Calculated properties

Within transition-state theory on r2SCAN+rVV10 (no better than guessing on published processes), the initial uptake of tricarbonyl(trimethylenemethane)ruthenium after the inhibitor (dimethylamino)trimethylsilane (100 Pa; a layer with a one-molecule gap in each cell wherever it stays, which leaves SiOCH with none) on bare Ru(0001) surface versus a methylated amorphous SiO2 surface used to model SiOCH, with 2.8 Si-CH3 and 1.4 OH per nm² (10 Pa precursor partial pressure) (remark: this method missed its lab check on sticking probabilities; first steps on ideal surfaces, not a film's selectivity; one patch of a glass that a learned potential made; the limits are for a further step that takes 1 s or no time; the slab may have a lower form; this approach missed its lab check on selectivity; uptake on Ru(0001) may be too high; uptake on SiOCH may be too low) is found to have a lower limit of log10 of the uptake rate on Ru(0001) over that on SiOCH (250 °C) of 9.7, a lower limit of log10 of the uptake rate on Ru(0001) over that on SiOCH (350 °C) of 8.9, a upper limit of log10 of the uptake rate on Ru(0001) over that on SiOCH (250 °C) of 11.1 and a upper limit of log10 of the uptake rate on Ru(0001) over that on SiOCH (350 °C) of 12.2.